Simulation summary

formula  case  functional  remark  mean bond length of O bound to 3 cations (at the polarization's negative face) [Å]  mean Bader charge of O bound to 3 cations (at the polarization's negative face) [e]  mean bond length of O bound to 4 cations (at the polarization's negative face) [Å]  mean Bader charge of O bound to 4 cations (at the polarization's negative face) [e]
free-standing cubic (P-43m) HfO2(111) slab with 5 cation layers  at +3% biaxial strain, bare, held to its symmetry  r2SCAN+rVV10  not checked against measurements; keeps its phase only while its symmetry is held  2.26  -1.34  2.21  -1.33